Simulation summary

Calculations on (2,4-dimethylpentadienyl)(ethylcyclopentadienyl)ruthenium adsorbed on α-cristobalite SiO2(101) with 2.4 OSiMe3 and 2.4 OH per nm² (0.61 intact molecules per nm²) with r2SCAN+rVV10 (remark: distant slab atoms move, so it may depend on the cell's size; one of several forms of this termination) yield a min. nonbonded d(H···O), H in adsorbate, O in surface of 2.44 Å, a largest Δr(Ru–C) upon adsorption of -0.076 Å and a largest C-C bond length change, adsorbed minus free molecule of 0.014 Å.
Calculations on Ge-O bond breaking by F⁻(aq) in GeO2 modeled as a Ge(OH)2F-OGe(OH)3 cluster (3 extra explicit H2O, [etchant] = 1 M, associative pathway) with ωB97M-V/SMD//B3LYP-D4 (remark: this method missed its lab check) yield a Gibbs free energy of association of the separated reactants into the reactant complex at 25 °C of 1.5 kJ mol⁻¹, a ΔG_TS1 relative to the sum of the isolated reactants (Ge–F bond making, T = 25 °C) of 7.0 kJ mol⁻¹, a relative free energy ΔG of the adduct IM1 at 25 °C (separated reactants taken as zero) of -29.6 kJ mol⁻¹, a Gibbs free energy of TS2 (Ge–O bond formation) relative to the separated reactants at 25 °C of 1.0 kJ mol⁻¹, a relative free energy at 25 °C of the adduct formed as the second intermediate, with the sum of the isolated reactants set to zero of -11.0 kJ mol⁻¹ and a Gibbs free energy change at 25 °C from the separated reactants to the third transition state (2 H transfers) of 21.0 kJ mol⁻¹.